Task: estimate the a collision-limit estimate on CCSD(T)//PBE0-D3(BJ) result for the gas-phase reaction HfCp2Me2 → HfCp2Me + Me (remark: not checked against measurements).
Answer: maximum possible log10 k∞ at 200 °C, k∞ in s⁻¹ -12.1, maximum possible log10 k∞ at 300 °C, k∞ in s⁻¹ -6.7 and maximum possible log10 k∞ at 400 °C, k∞ in s⁻¹ -3.0

Q: What does r2SCAN+rVV10 give for Sc-doped wurtzite AlN with Sc on 12.5% of cation sites (zero pressure, one Al42Sc6N48 SQS, single-domain state)?
A: The piezoelectric tensor component e33 at fixed internal coordinates is -0.48 C/m2, the internal-strain contribution to the piezoelectric constant e33 is 2.32 C/m2 and the clamped-ion elastic constant C33 is 428 GPa.

Task: estimate the rev-vdW-DF2//r2SCAN+rVV10 result for the reaction Ru(EtCp)2 → Ru(EtCp)* + EtCp* (Ru(EtCp)2 = bis(ethylcyclopentadienyl)ruthenium) at a full inhibitor layer of acetic acid (bound by AcOH → C2H3O2* + ½ H2; 7.4 per nm²), less one molecule per cell, on bare W(110) slab (supercell area of 1.48 nm²) (remark: not checked against measurements; from a constrained structure, not a true saddle; the inhibitors move aside, over an unknown barrier).
Answer: E_TS relative to the separated reactants 9.39 eV, activation energy from the adsorbed state 9.75 eV and E_TS(inhibited) − E_TS(uninhibited), each at its best site 12.28 eV

Task: estimate the LDA on r2SCAN geometries result for 1/2[110](001) slip in GaN [F-43m] (glide plane in the 1.12 Å interlayer gap) (remark: not checked against measurements).
Answer: unstable stacking energy, atoms relaxed only perpendicular to the fault plane 4911 mJ/m²